First-principles data

* Ca-doped polar orthorhombic ZrO₂ (Pca2₁) with Ca on 3.12% of cation sites and charge-compensating vacancies on 1.56% of O sites, (111) film at -2% biaxial strain, one quasi-random Zr31CaO63 cell, single domain, axis 1 the long one and 3 along the polarization as counted from fluorite: r2SCAN (remark: not checked against measurements) elastic stiffness coefficient c44 (Voigt notation) 84 GPa, elastic stiffness coefficient c55 (Voigt notation) 81 GPa, elastic stiffness coefficient c66 (Voigt notation) 116 GPa
* polar orthorhombic (Pca21) HfO₂ with Sc on 9.38% of the cation sites and P on 9.38% of the cation sites, stress-free, one quasi-random Hf26Sc3P3O64 cell, single domain, axis 1 the long one and 3 along the polarization as counted from fluorite: HSE06 (remark: not checked against measurements) elastic stiffness coefficient c44 (Voigt notation) 80 GPa, elastic stiffness coefficient c55 (Voigt notation) 52 GPa, elastic stiffness coefficient c66 (Voigt notation) 79 GPa